compound & case & functional & remark & E$_{b}$ = [n E$_{adatom}$/slab − E$_{cluster}$/slab − (n − 1) E$_{slab}$]/n [eV] & E_(N−1) + E$_{1}$ − E$_{N}$ (adsorbed clusters and isolated adatom) [eV] & formation energy per metal atom (reference: bulk metal) [eV] & E$_{bind}$ per atom, free-atom reference (positive = stable) [eV] & energy required to break up into separate 3- and 2-atom clusters on the surface [eV] \\
\hline
5-atom Mg cluster supported on α-cristobalite SiO$_{2}$(101) with a single-silanol density of 4.9 nm⁻² & putative global minimum, unreacted with the surface & r2SCAN+rVV10 & this method missed its lab check; may include a change of the surface itself & 0.52 & 0.67 & 1.10 & 0.72 & 1.64 \\